Calculated properties

Sn2MoWO10 (Pm) by B3LYP (remark: doubtful: it includes the strain energy of another functional's geometry) => energy of mixing from SnWO5 and SnMoO5 in the Pmc21 structure 0.727 meV/atom